First-principles data

Compound	Space group	Method	50th-percentile optical transition energy [eV]
KNa3H4S4	P1	evGW0@r²SCAN	10.66
YBi2ScO6	P1	OFR2	6.159
Zn2SnGeN4	Pmn21	DFT-PBEsol	6.035
La2SSe2	Cmcm	DFT-HSE06	5.511
FrLi2AgS2	C2/m	DFT-HSE06	6.931
Cs2Rb4Au6Sb3As	Pm	r²SCAN0	4.380
Zn8S2TeSe5	Pm	GW (G0W0 from PBE)	6.481
Al4Ga2AsP5	P1	DFT-HSE06	5.490